{"compound": "Cu", "space_group": "Fm-3m", "system": "ordered alloy with Mn substituting for 1 of 16 Cu atoms, neutral Cu₁₅Mn cell of space group Im-3m, uniaxial tension along [110], other stress components relaxed", "method": "r2SCAN", "separation of the neighboring copper atoms pulled apart most under tensile loading to 7.5% strain [Å]": 2.746, "separation of the neighboring copper atoms pulled apart most under tensile loading to 8.1% strain [Å]": 2.767, "separation of the neighboring copper atoms pulled apart most under tensile loading to 8.8% strain [Å]": 2.785, "separation of the neighboring copper atoms pulled apart most under tensile loading to 10% strain [Å]": 2.825}